First-principles data

With r2SCAN and r2SCAN+rVV10, we obtain for Ag2AsPSe4 (P1) an index of refraction (polarization at polar angle 89° from z, azimuth 50° from x) of 2.590, an index of refraction (polarization at polar angle 29° from z, azimuth −42° from x) of 2.929 and an index of refraction (polarization at polar angle 61° from z, azimuth 140° from x) of 3.008.